DFT results

1. bare GeO2(110) in the rutile structure, ordered monolayer of the alcohol C10H5F17O (R-OH → RO* + H*, R = 1H,1H,2H,2H-perfluorodecyl, H* on a surface anion), 3.74 molecules per nm², 2 per cell: rev-vdW-DF2 (remark: this kind of calculation missed its lab check; sensitive to the slab's thickness; protons moved, so the layer isn't quite the equation's product) z_max(molecules) − z_max(uncoated surface), excluding H atoms 13.1 angstrom
2. pristine (111) facet of Ag, ordered monolayer of the carboxylic acid C11H5F17O2 (R-COOH → RCOO* + ½ H2, R = 1H,1H,2H,2H-perfluorodecyl), 2.78 molecules per nm², 1 per cell: rev-vdW-DF2 (remark: this kind of calculation missed its lab check) z_max(molecules) − z_max(uncoated surface), excluding H atoms 12.7 angstrom